Computed values

We ran WC on BiCuNF (#156) and found that its hole mass (harmonic mean over directions) is 2.359 m_e, its elastic constant C11 is 94.78 GPa, its elastic constant C12 is 50.22 GPa, its elastic constant C13 is 40.19 GPa and its elastic constant C33 is 99.90 GPa.
We ran DFT (PBEsol) on BiAgKCsBr6 (#216) (+2.25% biaxial strain in the (110) plane, other dimensions held) and found that its hole mass (harmonic mean over directions) is 0.364 m_e, its energy relative to the unstrained cell is 5.689 meV/atom and its mean in-plane stress, positive in tension is 1.144 GPa.
We ran PBE+D3(BJ) on a sheet of Sb2Te3 (remark: doubtful) and found that its hole mass (harmonic mean over directions) is 0.579 m_e.
When ordered GaP0.5As0.25Sb0.25 (#82) (+1.6% biaxial strain in the (110) plane) is calculated with DFT (PBEsol), the hole mass (harmonic mean over directions) is 0.105 m_e, the energy relative to the unstrained cell is 5.131 meV/atom and the mean in-plane stress, positive in tension is 2.354 GPa.
We ran DFT (PBEsol) on ordered Hf0.75Zr0.25O2 (#1) (+1.5% shear strain between [010] and [001]) (remark: doubtful) and found that its hole mass (harmonic mean over directions) is 2.622 m_e.
When GeBi2Sb2Te7 (P3m1) is calculated with GLLB-SC, the hole mass (harmonic mean over directions) is 0.072 m_e.
We ran DFT (PBEsol) on ordered Cd0.5Zn0.5Ga2O4 (#216) (remark: doubtful) and found that its hole mass (harmonic mean over directions) is 1.909 m_e.
We ran mBJ on Al5GaN6 (#157) and found that its hole mass (harmonic mean over directions) is 0.788 m_e.
When MgCaOS (#160) is calculated with DFT (PBEsol), the hole mass (harmonic mean over directions) is 0.583 m_e.
When ordered Hf0.75Zr0.25S1.25Se0.75 (#6) (+4.5% uniaxial strain along [100], other dimensions held) is calculated with GLLB-SC, the hole mass (harmonic mean over directions) is 0.364 m_e.
When zinc-blende aluminium antimonide is calculated with DFT (PBE), the hole mass (harmonic mean over directions) is 0.165 m_e. When it is measured, the hole mass is 0.4 m_e.
We ran GFN1-xTB (tight binding) on WMoS2Se2 (Pm) (+3% biaxial strain in the (001) plane) (remark: doubtful: it relaxed to a cell whose proportions differ from the given one's by over 8%) and found that its hole mass (harmonic mean over directions) is 0.822 m_e, its energy relative to the unstrained cell is 18.71 meV/atom and its mean in-plane stress, positive in tension is 5.276 GPa.
When MgSrSe2 (#166) is calculated with PBEsol+D3, the hole mass (harmonic mean over directions) is 0.342 m_e, the shear modulus (Hill average) is 33.20 GPa, the Young's modulus (Hill average) is 83.20 GPa, the elastic constant C11 is 95.73 GPa and the elastic constant C12 is 34.60 GPa.
When AlGa2BN4 (#8) (at 4.5 GPa) is calculated with vdW-DF-cx (remark: doubtful), the hole mass (harmonic mean over directions) is 0.969 m_e.
We ran DFT (PBEsol) on 3C-SiC (F-43m) (+1.5% uniaxial strain along [110], other dimensions held) and found that its hole mass (harmonic mean over directions) is 0.490 m_e, its energy relative to the unstrained cell is 3.435 meV/atom and its uniaxial stress, positive in tension is 7.308 GPa. Experimentally, unstrained SiC (3C, F-43m) has a hole mass of 0.45 m_e.
We ran rVV10 on ordered W0.25Mo0.75S0.75Te1.25 (#8) (+1.2% shear strain between [010] and [001]) and found that its hole mass (harmonic mean over directions) is 1.917 m_e, its energy relative to the unstrained cell is 0.570 meV/atom and its shear stress is 0.644 GPa.